Simulation summary

Crystal, Space group, Case, Theory, Remark, Result
orthorhombic GaInS3, Cmc2_1, 600 K, r²SCAN+rVV10, -, "lattice thermal conductivity along the a axis 3.9 W m⁻¹ K⁻¹; κ_L,b 0.76 W m⁻¹ K⁻¹; κ_L along c 3.4 W m⁻¹ K⁻¹"
trigonal Sc2C, P-3m1, 300 K, r2SCAN meta-GGA, "metallic, and in good metals electrons carry most of the heat; the lattice part leaves out scattering by electrons, so may be too high", lattice thermal conductivity κ_L 28 W m⁻¹ K⁻¹; lattice thermal conductivity without isotope scattering 28 W m⁻¹ K⁻¹; phonon thermal conductivity for a grain size of 100 nm 16 W m⁻¹ K⁻¹; thermal diffusivity of the lattice 15 mm²/s; volumetric heat capacity at constant volume 1.90 MJ/(m³ K); heat-capacity-weighted anharmonic linewidth (% of frequency) 1.0